Calculated properties

transition-state theory on rev-vdW-DF2//r2SCAN+rVV10 run on Ru(0001), with a quarter layer of O in hcp hollows (2×2), bis(cyclopentadienyl)ruthenium adsorbed, 1.01 nm² cell, gas at 10 Pa (remark: not checked against measurements) finished: common logarithm of the fraction of sites occupied by the intact molecule at equilibrium at 250 °C, disregarding reactions = -4.7
transition-state theory on optB88-vdW//r2SCAN+rVV10 run on a-SiO2 (4.1 OH/nm²), bis(ethylcyclopentadienyl)ruthenium adsorbed on a full inhibitor layer of pivalic acid (bound by tBuCOOH + OH* → C5H9O2* + H2O; 2.8 per nm²), less one molecule per cell,, 1.45 nm² cell, gas at 10 Pa (remark: not checked against measurements; one patch of a glass that a learned potential made; the slab has a lower form; with estimated vibrations) finished: common logarithm of the fraction of sites occupied by the intact molecule at equilibrium at 250 °C, disregarding reactions = -2.8
transition-state theory on ωB97M-V//r2SCAN+rVV10 run on a-Al2O3 (7.2 OH/nm²), MoO2Cl2 adsorbed on a full inhibitor layer of dichlorodimethylsilane (bound by SiMe2Cl2 + H* → SiC2H6Cl* + HCl; 3.6 per nm²), 1.11 nm² cell, gas at 10 Pa (remark: not checked against measurements; one patch of a glass that a learned potential made; the slab has a lower form; with estimated vibrations) finished: common logarithm of the fraction of sites occupied by the intact molecule at equilibrium at 400 °C, disregarding reactions = -9.8
transition-state theory on HSE06-D3(BJ)//r2SCAN+rVV10 run on a-HfO2 (6.7 OH/nm²), methoxo(methyl)bis(methylcyclopentadienyl)hafnium adsorbed on a full inhibitor layer of butylphosphonic acid (bound by BuPO3H2 + OH* → PC4H10O3* + H2O; 3.3 per nm²), 1.19 nm² cell, gas at 10 Pa (remark: not checked against measurements; one patch of a glass that a learned potential made; with estimated vibrations) finished: common logarithm of the fraction of sites occupied by the intact molecule at equilibrium at 250 °C, disregarding reactions = -6.8
transition-state theory on r2SCAN+rVV10 run on clean Cu(111) surface, tetrakis(dimethylamido)hafnium adsorbed on a full inhibitor layer of trichloro(propyl)silane (bound by Si(nPr)Cl3 → SiC3H7Cl2* + Cl*; 2.0 per nm²), less one molecule per cell,, 1.48 nm² cell, gas at 10 Pa (remark: not checked against measurements; with estimated vibrations) finished: common logarithm of the fraction of sites occupied by the intact molecule at equilibrium at 250 °C, disregarding reactions = -4.0
transition-state theory on r2SCAN+rVV10 run on TiN(111):NH (one NH in each N site of the next layer to grow), MoCl5 adsorbed, 0.93 nm² cell, gas at 10 Pa (remark: not checked against measurements; crowded by its periodic images; the adsorbed molecule is an ion) finished: common logarithm of the fraction of sites occupied by the intact molecule at equilibrium at 250 °C, disregarding reactions = 0.0
transition-state theory on optB88-vdW//r2SCAN+rVV10 run on clean W(110) surface, bis(ethylbenzene)molybdenum adsorbed on a full inhibitor layer of aniline (bound by aniline → C6H6N* + ½ H2; 2.0 per nm²), less one molecule per cell,, 1.48 nm² cell, gas at 10 Pa (remark: not checked against measurements; a structure isn't fully relaxed; with estimated vibrations) finished: common logarithm of the fraction of sites occupied by the intact molecule at equilibrium at 250 °C, disregarding reactions = 0.0
transition-state theory on HSE06-D3(BJ)//r2SCAN+rVV10 run on amorphous Si3N4 film surface with NH2 and NH site densities of 4.3 and 4.3 nm⁻², respectively, bis(cyclopentadienyl)ruthenium adsorbed on a full inhibitor layer of butanal (bound by butanal → C4H8O*; 0.9 per nm²), 1.16 nm² cell, gas at 10 Pa (remark: not checked against measurements; one patch of a glass that a learned potential made; the slab has a lower form; with estimated vibrations) finished: common logarithm of the fraction of sites occupied by the intact molecule at equilibrium at 250 °C, disregarding reactions = -3.6